DFT results

With DFT-r2SCAN, we obtain for LaPtCuAl2 in P4/nmm a V<sub>zz</sub>(Pt) of 1.95 ×10²¹ V/m² and an electric field gradient asymmetry η at the platinum nucleus of 0.00.
With DFT-r2SCAN, we obtain for orthorhombic Au4 In9 Mg11 in Cmmm a V<sub>zz</sub>(Au) of 9.22 ×10²¹ V/m², an electric field gradient asymmetry η at the gold nucleus of 0.41, an absolute value of eQV_zz/h at the gold nucleus of 122 MHz and a highest nuclear quadrupole resonance frequency of gold of 62.6 MHz.
Calculations on triclinic Au1 Cl5 Tl1 in P-1 with r2SCAN+rVV10 yield a V<sub>zz</sub>(Au) of 5.13 ×10²¹ V/m², an electric field gradient asymmetry η at the gold nucleus of 0.30, an absolute value of eQV_zz/h at the gold nucleus of 67.9 MHz and a highest nuclear quadrupole resonance frequency of gold of 34.4 MHz.
Calculations on tetragonal As4 Au1 Ir3 La2 in P-4m2 with DFT-r2SCAN yield a V<sub>zz</sub>(Au) of -2.94 ×10²¹ V/m² and an electric field gradient asymmetry η at the gold nucleus of 0.00.
Calculations on orthorhombic Cu1 La2 Pt1 Sn4 in Amm2 with DFT-r2SCAN yield a V<sub>zz</sub>(Pt) of 1.49 ×10²¹ V/m², an electric field gradient asymmetry η at the platinum nucleus of 0.38 and an electric field gradient asymmetry η at the copper nucleus of 0.06.
Calculations on HfRuPt2 in P4/mmm with DFT-r2SCAN yield a V<sub>zz</sub>(Hf) of 1.47 ×10²¹ V/m², an absolute value of eQV_zz/h at the hafnium nucleus of 119 MHz, a highest nuclear quadrupole resonance frequency of hafnium of 25.6 MHz and a V<sub>zz</sub>(Ru) of -3.16 ×10²¹ V/m².
Calculations on tetragonal Ba1 Ca2 Sr1 Zn1 in P4/mmm with DFT-r2SCAN yield a V<sub>zz</sub>(Zn) of 1.28 ×10²¹ V/m², an electric field gradient asymmetry η at the zinc nucleus of 0.00, an absolute value of eQV_zz/h at the zinc nucleus of 3.78 MHz and a highest nuclear quadrupole resonance frequency of zinc of 1.13 MHz.
With DFT-r2SCAN, we obtain for orthorhombic Ir1 Mn1 Rh1 W1 in Pmmm a V<sub>zz</sub>(Ir) of 5.05 ×10²¹ V/m², an electric field gradient asymmetry η at the iridium nucleus of 0.70, an absolute value of eQV_zz/h at the iridium nucleus of 99.7 MHz and a highest nuclear quadrupole resonance frequency of iridium of 53.8 MHz.
With DFT-r2SCAN, we obtain for orthorhombic Ir1 Ni1 Pt1 Ti1 in Pmmm a V<sub>zz</sub>(Ir) of 12.1 ×10²¹ V/m², an electric field gradient asymmetry η at the iridium nucleus of 0.91, an absolute value of eQV_zz/h at the iridium nucleus of 239 MHz and a highest nuclear quadrupole resonance frequency of iridium of 135 MHz.
With DFT-r2SCAN, we obtain for orthorhombic Mo3 Pt1 Ta4 in Pmmm a V<sub>zz</sub>(Pt) of 21.7 ×10²¹ V/m² and an electric field gradient asymmetry η at the platinum nucleus of 0.26.
With DFT-r2SCAN, we obtain for tetragonal Hf1 Nb1 Sc1 in P4/nmm a V<sub>zz</sub>(Sc) of 0.73 ×10²¹ V/m², an electric field gradient asymmetry η at the scandium nucleus of 0.00, an absolute value of eQV_zz/h at the scandium nucleus of 3.89 MHz and a highest nuclear quadrupole resonance frequency of scandium of 0.834 MHz.
With r2SCAN+U, we obtain for monoclinic Cs3 Cu2 F9 Hg1 in C2 a V<sub>zz</sub>(Hg) of -2.04 ×10²¹ V/m² and an electric field gradient asymmetry η at the mercury nucleus of 0.83.
With DFT-r2SCAN, we obtain for orthorhombic Hf2 Ir3 Ti1 in Immm a V<sub>zz</sub>(Hf) of -7.98 ×10²¹ V/m², an electric field gradient asymmetry η at the hafnium nucleus of 0.47, an absolute value of eQV_zz/h at the hafnium nucleus of 650 MHz and a highest nuclear quadrupole resonance frequency of hafnium of 136 MHz.
With DFT-r2SCAN, we obtain for tetragonal Au2 Ni1 Pt1 in P4mm a V<sub>zz</sub>(Pt) of 1.33 ×10²¹ V/m² and an electric field gradient asymmetry η at the platinum nucleus of 0.00.
With DFT-r2SCAN, we obtain for monoclinic Ag1 Au1 Se1 in C2/m a V<sub>zz</sub>(Au) of -35.7 ×10²¹ V/m², an electric field gradient asymmetry η at the gold nucleus of 0.19, an absolute value of eQV_zz/h at the gold nucleus of 472 MHz and a highest nuclear quadrupole resonance frequency of gold of 237 MHz.
Calculations on FrAuH2 in R-3m with r2SCAN+rVV10 yield a V<sub>zz</sub>(Au) of -102 ×10²¹ V/m², an electric field gradient asymmetry η at the gold nucleus of 0.00, an absolute value of eQV_zz/h at the gold nucleus of 1354 MHz and a highest nuclear quadrupole resonance frequency of gold of 677 MHz.
Calculations on tetragonal Au2 Ba1 Sn2 in I4/mmm with DFT-r2SCAN yield a V<sub>zz</sub>(Au) of -7.82 ×10²¹ V/m² and an electric field gradient asymmetry η at the gold nucleus of 0.00.
With DFT-r2SCAN, we obtain for LaYSc in P4/nmm a V<sub>zz</sub>(La) of -2.79 ×10²¹ V/m², an absolute value of eQV_zz/h at the lanthanum nucleus of 13.9 MHz, a highest nuclear quadrupole resonance frequency of lanthanum of 2.98 MHz, a V<sub>zz</sub>(Y) of -0.94 ×10²¹ V/m², a V<sub>zz</sub>(Sc) of 1.62 ×10²¹ V/m² and an absolute value of eQV_zz/h at the scandium nucleus of 8.61 MHz.
Calculations on orthorhombic Au2 Ga2 Mg3 in Cmmm with DFT-r2SCAN yield a V<sub>zz</sub>(Au) of -7.68 ×10²¹ V/m², an electric field gradient asymmetry η at the gold nucleus of 0.15, an absolute value of eQV_zz/h at the gold nucleus of 102 MHz and a highest nuclear quadrupole resonance frequency of gold of 51.0 MHz.
With DFT-r2SCAN, we obtain for monoclinic Co2 Fe1 La8 in C2/m a V<sub>zz</sub>(Fe) of -3.37 ×10²¹ V/m², an electric field gradient asymmetry η at the iron nucleus of 0.38, a V<sub>zz</sub>(Co) of -8.45 ×10²¹ V/m², an electric field gradient asymmetry η at the cobalt nucleus of 0.61, an absolute value of eQV_zz/h at the cobalt nucleus of 85.8 MHz and a highest nuclear quadrupole resonance frequency of cobalt of 17.7 MHz.
With r2SCAN+rVV10, we obtain for monoclinic Au1 Cl2 I1 K4 in P2/m a V<sub>zz</sub>(Au) of 4.13 ×10²¹ V/m², an electric field gradient asymmetry η at the gold nucleus of 0.30, an absolute value of eQV_zz/h at the gold nucleus of 54.6 MHz and a highest nuclear quadrupole resonance frequency of gold of 27.7 MHz.
Calculations on tetragonal Au1 Pt2 Sc3 in P4/mmm with DFT-r2SCAN yield a V<sub>zz</sub>(Pt) of -2.82 ×10²¹ V/m², an electric field gradient asymmetry η at the platinum nucleus of 0.00, a V<sub>zz</sub>(Au) of 2.24 ×10²¹ V/m², an electric field gradient asymmetry η at the gold nucleus of 0.00, an absolute value of eQV_zz/h at the gold nucleus of 29.6 MHz and a highest nuclear quadrupole resonance frequency of gold of 14.8 MHz.
With DFT-r2SCAN, we obtain for orthorhombic Ir1 Rh1 Ti6 in Cmmm a V<sub>zz</sub>(Ir) of 26.0 ×10²¹ V/m², an electric field gradient asymmetry η at the iridium nucleus of 0.02, an absolute value of eQV_zz/h at the iridium nucleus of 513 MHz and a highest nuclear quadrupole resonance frequency of iridium of 256 MHz.
Calculations on monoclinic Au1 Cs1 Rb1 Sb1 in P2<sub>1</sub>/m with r2SCAN+rVV10 yield a V<sub>zz</sub>(Au) of -51.9 ×10²¹ V/m², an electric field gradient asymmetry η at the gold nucleus of 0.13, an absolute value of eQV_zz/h at the gold nucleus of 686 MHz and a highest nuclear quadrupole resonance frequency of gold of 344 MHz.
Calculations on Y2Au in Pnma with DFT-r2SCAN yield a V<sub>zz</sub>(Au) of -18.0 ×10²¹ V/m², an electric field gradient asymmetry η at the gold nucleus of 0.85, an absolute value of eQV_zz/h at the gold nucleus of 239 MHz and a highest nuclear quadrupole resonance frequency of gold of 133 MHz.
Calculations on Ca3Pt7Au2 in R-3m with DFT-r2SCAN yield a V<sub>zz</sub>(Au) of -27.0 ×10²¹ V/m², an electric field gradient asymmetry η at the gold nucleus of 0.00, an absolute value of eQV_zz/h at the gold nucleus of 357 MHz and a highest nuclear quadrupole resonance frequency of gold of 178 MHz.
Calculations on tetragonal Au4 Y1 Zn2 Zr1 in P4/mmm with DFT-r2SCAN yield a V<sub>zz</sub>(Au) of -2.80 ×10²¹ V/m², an electric field gradient asymmetry η at the gold nucleus of 0.52, an absolute value of eQV_zz/h at the gold nucleus of 37.1 MHz and a highest nuclear quadrupole resonance frequency of gold of 19.4 MHz.
With DFT-r2SCAN, we obtain for tetragonal Al1 Au4 In2 Sr2 in I4/mmm a V<sub>zz</sub>(Au) of -20.9 ×10²¹ V/m², an electric field gradient asymmetry η at the gold nucleus of 0.33, an absolute value of eQV_zz/h at the gold nucleus of 276 MHz and a highest nuclear quadrupole resonance frequency of gold of 141 MHz.
Calculations on Ba4Pd3Pt in Pmm2 with DFT-r2SCAN yield a V<sub>zz</sub>(Pt) of 18.0 ×10²¹ V/m² and an electric field gradient asymmetry η at the platinum nucleus of 0.72.
With DFT-r2SCAN, we obtain for tetragonal Au4 Ba1 Ca3 in P4/mmm a V<sub>zz</sub>(Au) of 7.54 ×10²¹ V/m² and an electric field gradient asymmetry η at the gold nucleus of 0.48.
Calculations on Ca5Au2Ga in I4/mcm with DFT-r2SCAN yield a V<sub>zz</sub>(Au) of -15.5 ×10²¹ V/m², an electric field gradient asymmetry η at the gold nucleus of 0.06, an absolute value of eQV_zz/h at the gold nucleus of 205 MHz and a highest nuclear quadrupole resonance frequency of gold of 103 MHz.
With DFT-r2SCAN, we obtain for BaIr2GeB in I4mm a V<sub>zz</sub>(Ir) of 27.1 ×10²¹ V/m² and an electric field gradient asymmetry η at the iridium nucleus of 0.46.